compound & symmetry & system & theory & remark & result \\
\hline
V$_{2}$Ga$_{3}$ & C2/m, No. 12 & - & HSE12 & - & electronic density of states near the Fermi level (within about 0.2 eV) 0.213 states/eV per atom \\
HfTaN2 & P63/mmc & - & LDA+SOC & doubtful & electronic density of states near the Fermi level (within about 0.2 eV) 0.427 states/eV per atom \\
Cr$_{2}$Mn & Cmcm, No. 63 & +0.8% (010) biaxial strain & GGA-PBEsol & - & electronic density of states near the Fermi level (within about 0.2 eV) 1.230 states/eV per atom; E(ε) − E(0) 2.010 meV per atom; mean in-plane stress (negative in compression) 3.688 GPa \\
BaCaSb$_{2}$N$_{2}$ & P-4m2, No. 115 & - & DFT-LDA & doubtful & electronic density of states near the Fermi level (within about 0.2 eV) 0.387 states/eV per atom \\
In$_{2}$CCl$_{2}$ & P-3m1, No. 164 & - & GGA-PBEsol & - & electronic density of states near the Fermi level (within about 0.2 eV) 0.072 states/eV per atom; Hill-averaged shear modulus G$_{H}$ 12.86 GPa; Young's modulus (Voigt–Reuss–Hill average) 32.08 GPa; C11 127.4 GPa; C12 37.24 GPa; C13 1.29 GPa \\
Ca$_{2}$GaSi & Amm2, No. 38 & - & optB88-vdW & - & electronic density of states near the Fermi level (within about 0.2 eV) 0.320 states/eV per atom; average Fermi velocity 4.077 10⁵ m/s \\
PtSiGe & Pmn2$_{1}$, No. 31 & - & DFT-LDA & - & electronic density of states near the Fermi level (within about 0.2 eV) 0.363 states/eV per atom \\
YSi2 & P6/mmm & +2.4% uniaxial strain along [1-100] & AM05 & - & electronic density of states near the Fermi level (within about 0.2 eV) 0.537 states/eV per atom; average Fermi velocity 6.948 10⁵ m/s \\
Hf$_{2}$TaCN$_{2}$ & I4mm, No. 107 & lattice parameters set to Hf$_{2}$ZrCN$_{2}$ values & HSE12s+SOC & - & electronic density of states near the Fermi level (within about 0.2 eV) 0.245 states/eV per atom \\
TiNb$_{2}$ & Cmmm, No. 65 & - & WC & - & electronic density of states near the Fermi level (within about 0.2 eV) 1.609 states/eV per atom \\
HfNi4Cu & F-43m & on the lattice of TaNi4Cu & HSE & - & electronic density of states near the Fermi level (within about 0.2 eV) 0.365 states/eV per atom \\
FeSi2 & P4/mmm & -1% uniaxial strain along [001] & GGA-PBEsol & - & electronic density of states near the Fermi level (within about 0.2 eV) 0.398 states/eV per atom; average Fermi velocity 2.355 10⁵ m/s; E(ε) − E(0) 1.670 meV per atom; longitudinal stress in uniaxial tension (+) or compression (−) -4.344 GPa \\
Mg2Co3In & Cmmm & - & GGA-PBEsol & - & electronic density of states near the Fermi level (within about 0.2 eV) 1.259 states/eV per atom; degree of spin polarisation around E$_{F}$ -52.24 %; Hill-averaged shear modulus G$_{H}$ 62.64 GPa; Young's modulus (Voigt–Reuss–Hill average) 159.7 GPa; largest atomic spin magnetic moment 0.388 Bohr magnetons; ν (Hill average) 0.275 \\
Y$_{2}$ZnIn & P4/mmm, No. 123 & +1.2% axial strain in the [001] direction & GGA-PBEsol & - & electronic density of states near the Fermi level (within about 0.2 eV) 0.740 states/eV per atom; average Fermi velocity 3.110 10⁵ m/s; E(ε) − E(0) 0.508 meV per atom; longitudinal stress in uniaxial tension (+) or compression (−) 0.543 GPa \\
Au2 Mg1 Mn1 N2 Ni4 & I4/mmm & - & AM05 & not the ground state & electronic density of states near the Fermi level (within about 0.2 eV) 0.578 states/eV per atom; degree of spin polarisation around E$_{F}$ -4.52 %; largest atomic spin magnetic moment 3.134 Bohr magnetons \\
Ta$_{3}$Mo$_{3}$Ge$_{2}$Si & P-62m, No. 189 & - & HSE12s & - & electronic density of states near the Fermi level (within about 0.2 eV) 0.253 states/eV per atom \\
ZrNi$_{6}$Al & P4/mmm, No. 123 & at 16 gigapascals & WC & - & electronic density of states near the Fermi level (within about 0.2 eV) 0.683 states/eV per atom \\
AuSn$_{2}$ & C2/c, No. 15 & - & GGA-PBEsol & - & electronic density of states near the Fermi level (within about 0.2 eV) 0.415 states/eV per atom; Drude ħω_p (rms average over x, y and z) 7.395 eV; directionally averaged resistivity–mean free path product 10.34 10⁻¹⁶ Ω m² \\
Au2CrO2 & P-3m1 & +0.5% biaxial strain in the (0001) plane & HSE & doubtful & electronic density of states near the Fermi level (within about 0.2 eV) 0.239 states/eV per atom \\
Rh$_{4}$TiAl$_{5}$ & P4/mmm, No. 123 & - & DFT-LDA & - & electronic density of states near the Fermi level (within about 0.2 eV) 0.347 states/eV per atom \\
W2Pt3 & I4/mmm & on the lattice of Cr2Pt3 & PBEsol+SOC & - & electronic density of states near the Fermi level (within about 0.2 eV) 0.698 states/eV per atom \\
LaCaPtAl & R3m, No. 160 & - & HSE & - & electronic density of states near the Fermi level (within about 0.2 eV) 0.773 states/eV per atom \\
AuPd & P3m1, No. 156 & - & r²SCAN+SOC & - & electronic density of states near the Fermi level (within about 0.2 eV) 0.917 states/eV per atom; average Fermi velocity 3.548 10⁵ m/s \\
Ti$_{2}$TaMo$_{3}$ & P4mm, No. 99 & - & GGA-PBEsol & - & electronic density of states near the Fermi level (within about 0.2 eV) 1.127 states/eV per atom; Drude ħω_p (rms average over x, y and z) 5.661 eV; ω$_{p}$ (basal plane) 6.421 eV; intraband plasma energy for polarisation parallel to the c axis 3.697 eV; directionally averaged resistivity–mean free path product 6.883 10⁻¹⁶ Ω m²; in-plane ρλ product 5.394 10⁻¹⁶ Ω m² \\